Computed values

formula	system	functional	result
reactant-side complex (gas-phase ligand exchange, MoO$_2$Br$_2$ + AlH$_3$ → MoH(O)$_2$Br + AlH$_2$Br)	singlet	ωB97X-D3(BJ)	Mo-Br distance (bond that the reaction breaks) 2.38 Å; Mo-Br Mayer bond order (bond that the reaction breaks) 1.13; Al-H distance (bond that the reaction breaks) 1.67 Å; Al-H Mayer bond order (bond that the reaction breaks) 0.57; Mo-H distance (bond that the reaction forms) 2.10 Å; Mo-H Mayer bond order (bond that the reaction forms) 0.35
reactant complex of the gas-phase reaction MoO2Br2 + Si(O)(OSiH3)2 → MoO2(OSiBr(OSiH3)2)Br	singlet; second reactant: a molecular model of a silanone, which is an Si=O; surface modeled: silica	ωB97X-D3(BJ)	Mo-Br distance (bond that the reaction breaks) 2.66 Å; Mo-Br Mayer bond order (bond that the reaction breaks) 0.64; Mo-O distance (bond that the reaction forms) 4.40 Å; Mo-O Mayer bond order (bond that the reaction forms) 0.00; Si-Br distance (bond that the reaction forms) 2.36 Å; Si-Br Mayer bond order (bond that the reaction forms) 0.74
vapor-phase conversion of MoO$_2$Br$_2$ and SiH$_2$Cl$_2$ into MoH(O)$_2$Br and SiHBrCl$_2$ by exchange of ligands	-	ωB97X-D3(BJ)	Mo-Br distance (reacting bond in the first reactant) 2.38 Å; Mo-Br Mayer bond order (reacting bond in the first reactant) 1.03; Hirshfeld charge on the Mo in the first reactant 0.83 e; Si-H distance (reacting bond in the second reactant) 1.47 Å; Si-H Mayer bond order (reacting bond in the second reactant) 0.94; Hirshfeld charge on the Si in the second reactant 0.35 e